{"formula": "Ag2PtCuAl2", "sg": "C2, No. 5", "case": "lattice fixed to that of Ir2PtCuAl2", "xc": "PBEsol", "phonon-limited resistivity at 300 K [μΩ cm]": 9.5}
{"formula": "YCu2Al", "sg": "R-3m, No. 166", "xc": "r²SCAN", "resistivity from phonons at 300 K (in the basal plane) [μΩ cm]": 10.23, "resistivity from phonons at 300 K (along c) [μΩ cm]": 26.06, "electron-phonon coupling constant λ": 0.284, "electrons' mean free path at 300 K [nm]": 11.23}
{"formula": "ZrWSi", "sg": "Ima2", "xc": "PBEsol", "longitudinal speed of sound in a polycrystal [km/s]": 5.756, "transverse speed of sound in a polycrystal [km/s]": 3.210, "elastic Debye temperature [K]": 419.5}
{"formula": "antiperovskite La3InO", "sg": "Pm-3m, No. 221", "case": "uniaxially strained by +1.5% along [110]", "xc": "r2SCAN+D4", "density of states within about 0.2 eV of the Fermi level [states/eV per atom]": 0.588, "energy relative to the unstrained cell [meV/atom]": 1.821, "uniaxial stress, positive in tension [GPa]": 1.450}
{"formula": "Mg8SeSTe6", "sg": "Pm, No. 6", "xc": "r²SCAN", "static dielectric constant": 7.3}
{"formula": "In4SbN3", "sg": "Pm-3m, No. 221", "xc": "PBEsol", "volume [Å³/atom]": 17.1}
{"formula": "Zr2CuZn6", "sg": "P6/mmm", "xc": "r²SCAN", "density [g/cm³]": 7.448, "mean distance to the nearest neighbour [Å]": 2.581, "lattice constant a [Å]": 7.602, "lattice constant c [Å]": 2.843, "mean distance from the Cu site to its 14 nearest neighbours [Å]": 2.835}
{"formula": "ScLaPt2Al2", "sg": "P-3m1, No. 164", "case": "at a pressure of 8 GPa", "xc": "PBEsol", "remark": "without LO-TO splitting", "highest zone-center phonon frequency [cm-1]": 356}